{"formula": "3C-SiC", "sg": "F-43m", "case": "As in an interstitial position (As(i)), +5 charge state, 1 × 10²⁰ defects per cm³, excluding phonon scattering by free carriers", "xc": "r2SCAN + T-matrix and Boltzmann transport", "remark": "this method missed its lab check on dopants that give free carriers; the defect's scattering is probably a little low; may not be converged in the phonon mesh", "lattice thermal conductivity at 200 K [W/(m K)]": 278, "lattice thermal conductivity at 400 K [W/(m K)]": 151, "lattice thermal conductivity at 600 K [W/(m K)]": 109}